DFT results

PET-OMat-S (machine-learned potential) gives the (001) surface of MoAlB MAB phase (space group Cmcm) (10.8 Å film) a specific surface energy of 2.67 J/m^2.

DFT (PBEsol) predicts that zinc-blende GaBi(110) (8.9 Å thick film) has a specific surface energy of 0.42 J/m^2.

DFT (PBE) gives CsCl-type CoTi(110) (10.5 Å thick film) a specific surface energy of 1.85 J/m^2.

DFT (PBEsol) gives Ta$_2$TiC$_3$(100) (space group C2/m, #12) (13.2 Å thick film) a specific surface energy of 1.93 J/m^2.

DFT (PBE) predicts that the (11-20) surface of Cd3SeTe2 (space group P3m1) (4.5 Å film) (remark: doubtful: it includes the strain energy of another functional's geometry) has a specific surface energy of 0.14 J/m^2.

DFT (PBEsol) predicts that the (010) surface of Sn2Ge3Se2Te3 (space group Cm) (6.3 Å film) has a specific surface energy of 0.39 J/m^2.

PW91 gives GaAlP$_2$(11$\bar{2}$0) (space group R3m, #160) (5.8 Å thick film) (remark: doubtful: it includes the strain energy of another functional's geometry) a specific surface energy of 0.89 J/m^2.

PET-OMat-S (machine-learned potential) gives L11 CoPt(11$\bar{2}$0) (4.1 Å thick film) a specific surface energy of 2.09 J/m^2.

DFT (r2SCAN) gives Ta$_2$NbGe$_6$(001) (space group C222, #21) (13.6 Å thick film) (remark: doubtful: it includes the strain energy of another functional's geometry) a specific surface energy of 1.91 J/m^2.

DFT (PBE) predicts that B$_2$NP(11$\bar{2}$0) (space group R3m, #160) (4.3 Å thick film) (remark: doubtful: it includes the strain energy of another functional's geometry) has a specific surface energy of 0.85 J/m^2.

DFT (PBEsol) gives fluorite-type LaH$_2$(110) (space group Fm$\bar{3}$m, #225) (7.9 Å thick film) a specific surface energy of 0.95 J/m^2.

DFT (PBE) gives C54-TiSi$_2$(010) (10.2 Å thick film) (remark: doubtful: it includes the strain energy of another functional's geometry) a specific surface energy of 1.90 J/m^2.

DFT (r2SCAN) gives SnGe$_2$O$_6$(001) (space group C2/c, #15) (7.9 Å thick film) a specific surface energy of 1.53 J/m^2.

SevenNet-0 (machine-learned potential) gives monoclinic ZnWO$_4$(001) (10.0 Å thick film) a specific surface energy of 0.92 J/m^2.

DFT-LDA gives ZrTiSi$_2$(100) (space group Pmn2$_1$, #31) (7.4 Å thick film) (remark: doubtful: it includes the strain energy of another functional's geometry) a specific surface energy of 2.18 J/m^2.

PBE+D3 gives the (0001) surface of α-quartz SiO2 (space group P3221) (9.1 Å film) (remark: doubtful: it includes the strain energy of another functional's geometry) a specific surface energy of 2.35 J/m^2. In the lab, SiO2 (quartz, P3121) shows a mean surface energy of 0.78 J/m² (powder).